Calculated properties

## Ca2In2Bi3 (space group C2/m), (001) surface, 10.5 Å film
GGA-PBEsol results
density of states within about 0.2 eV of the Fermi level: 0.470 states/eV per atom

## BaSn₂Ge₂ (space group I4/mmm), neutral antisite germanium on the tin sublattice, 25-atom cell, from the pure elements
GGA-PBEsol results
formation energy: 0.19 eV

## CoO8Cl2 (space group R-3), sheet, 1 layer
r²SCAN results
ionization energy: 7.78 eV

## Mg9In2Sn (space group P4/mmm), Ag substituting for Mg (site 1 of 4), 1 in 36
PBEsol+D3(BJ) results
remark: doubtful: it includes the strain energy of another functional's geometry
substitution energy: 0.09 eV

## CaIrGa₃ (100) surface (space group I4mm), 8.4 Å film
r²SCAN results
surface energy: 0.99 J/m2

## Sc₃PtZn₃Si₂ (space group P31m), neutral scandium vacancy, 27-atom cell
N12 results
density of states within about 0.4 eV of the Fermi level: 0.454 states/eV per atom

## Ba₂As (space group Fm-3m), neutral arsenic vacancy, 24-atom cell
GGA-PBEsol results
density of states within about 0.4 eV of the Fermi level: 0.930 states/eV per atom

## monoclinic AlNbO4 (space group C2/m), (001) surface, 18.5 Å film
HSE06@PBE results
calculated smallest direct gap: 5.375 eV

## TiNi₄ (110) surface (space group I4/m), 4.0 Å film
HSE results
density of states within about 0.2 eV of the Fermi level: 0.439 states/eV per atom

## Au₄In₂SnSb (100) surface (space group I4/mmm), 11.2 Å film
HSE results
calculated band gap: 0.00 eV

## FePtNi₂ (100) surface (space group I4/mmm), 7.3 Å film
GGA-PBEsol results
work function: 4.90 eV

## Pb₂CdSnSe₄ (11-20) surface (space group R3m), 8.4 Å film
HSE12 results
calculated smallest direct gap: 1.876 eV

## Ba₂VSe₃S (space group P2₁)
GGA-PBEsol results
density of states within about 0.4 eV of the Fermi level: 0.416 states/eV per atom
spin polarisation near the Fermi level: 91.09 %
largest spin moment on one atom: 0.941 μB
energy of mixing from Ba2VS4 and Ba2VSe4 in the P21/m structure: -3.269 meV/atom

## CsRbAg₂ZrTe₄ (space group P2), neutral antisite silver on the zirconium sublattice, 36-atom cell
r²SCAN results
calculated widest gap near the Fermi level: 1.560 eV
calculated gap between filled and empty levels: 0.060 eV

## δ′-niobium mononitride (space group P6₃/mmc)
AM05 results
density of states within about 0.4 eV of the Fermi level: 0.217 states/eV per atom

## Sr2B2S5 (space group P1), neutral Sr vacancy (10-fold site), 36-atom cell
r²SCAN results
remark: doubtful
net spin moment of the cell: 2 μB
largest spin moment on one atom: 0.249 μB